DFT results

With a mean-field microkinetic model on rev-vdW-DF2 (worse than guessing on published processes), we obtain for thermal atomic layer deposition of Rh on Rh(111) from Rh(CH2CHCH2)(CO)2 and HCOOH, with Rh(CH2CHCH2)(CO)2 dosed first (doses: 10 Pa for 2 s then 100 Pa for 10 s, with 5 s purges) (remark: this model missed its lab check; the model has no sink for the precursor's carbon, so any that stays limits growth; no growth of Rh, with solid C favoured; that may be false, as this functional puts deposition too far uphill; not yet steady) a net Rh atom uptake per ALD cycle at 100 °C of 0.00 atoms/nm².